Computed values

We ran r2SCAN meta-GGA on BrClILi3 in Cc (-0.75% biaxial strain in the (100) plane) and found that its a-axis lattice constant is 7.291 angstrom, its b lattice parameter is 12.42 angstrom, its c is 7.171 angstrom, its D_calc is 2.853 g/cm^3, its mean nearest-neighbour distance is 2.464 angstrom and its minimum distance from Li to its nearest neighbors is 2.373 angstrom. When Al2As3B2Sb in Cm is calculated with r2SCAN meta-GGA (remark: without LO-TO splitting), the highest phonon wavenumber at q = 0 (without LO–TO splitting) is 594 1/cm. When WMo2S2Se4 in Cm is calculated with GFN1-xTB (tight binding), the theoretical electronic band gap is 1.24 eV. We ran r2SCAN meta-GGA on LiO6Pb2Sc in R3 (+1.6% uniaxial strain along [11-20]) and found that its theoretical electronic band gap is 1.49 eV. When BaGa2PbO6 in R-3 is calculated with r2SCAN meta-GGA, the lowest zone-center optical phonon frequency (negative if imaginary) is 68.67 1/cm. When NbS8W3 in C2/m is calculated with rVV10 (remark: doubtful: the cell and its end members may not have kept one structure), the formation energy referenced to the P-3m1 phases of NbS2 and WS2 is -3.571 meV/atom. We ran r2SCAN meta-GGA on Al3As5B2 in R3m (+2.4% biaxial strain in the (10-10) plane) and found that its lowest zone-center optical phonon frequency (negative if imaginary) is 58.07 1/cm. When AuCu I is calculated with WC, the theoretical electronic band gap is 0.00 eV. When B20 GeRu (+2% uniaxial strain along [111]) is calculated with r2SCAN meta-GGA, the E(ε) − E(0) is 5.069 meV/atom and the uniaxial tensile stress (negative in compression) is 5.753 GPa. When Co2Ni3PtSc6 in I4mm is calculated with HISS (remark: doubtful), the formation energy referenced to the P4/mmm phases of Sc3CoNi2 and Sc3CoPt2 is -14.81 meV/atom. When HgInSc2 in Fm-3m is calculated with BEEF-vdW (remark: without LO-TO splitting), the highest phonon wavenumber at q = 0 (without LO–TO splitting) is 176 1/cm. We ran r2SCAN meta-GGA on Ba3O9PbZr2 in P-3m1 (-2.25% biaxial strain in the (0001) plane) and found that its total (electronic + ionic) dielectric constant is 36.8. We ran DFT-LDA on YScAuAg in P4mm and found that its average DOS within approximately ±0.2 eV of the Fermi level is 0.755 states/eV per atom and its Fermi velocity averaged over the Fermi surface is 4.200 10⁵ m/s. When Na2CaCl4 in Cmmm is calculated with WC, the conduction-band effective mass is 0.43 m0. We ran PET-OMat-S (machine-learned potential) on AgSiZn5 in P4/mmm and found that its enthalpy of formation is 0.05 eV per atom. We ran DFT-LDA on Ta3Mo5 in Im-3m and found that its lowest zone-center optical phonon frequency (negative if imaginary) is 142.0 1/cm. When O2SnSr in Pmmn is calculated with r2SCAN meta-GGA, the theoretical electronic band gap is 1.36 eV. We ran DFT (PBEsol) on MoNb3C2N2 in P4/mmm and found that its enthalpy of formation is -0.72 eV per atom. When GeTa2 in I4/mcm (on the lattice of Hf2Ge) is calculated with DFT (PBEsol), the electrical resistivity at 300 K is 105.3 μΩ-cm. In the lab, unstrained GeTa2 (phase not stated) shows a resistivity of 330 μΩ cm (298 K). We ran HSE06 hybrid DFT on HZO in Cmmm (at 12 GPa) and found that its theoretical smallest direct gap is 5.386 eV. When Bi2Ir in Fm-3m is calculated with PET-OMAD-S (machine-learned potential) (remark: without LO-TO splitting), the highest phonon wavenumber at q = 0 (without LO–TO splitting) is 116 1/cm. When AsIn4Sb3 in R3m is calculated with r2SCAN+SOC, the enthalpy of formation is -0.26 eV per atom. When B3As2Sb in P3m1 is calculated with PET-OMat-S (machine-learned potential), the V/N is 15.5 A^3/atom. We ran LDA+U on strontium titanate in R-3 and found that its theoretical electronic band gap is 4.12 eV. When SrTiO3 (cubic perovskite) is measured, the band gap is 3.25 eV (indirect).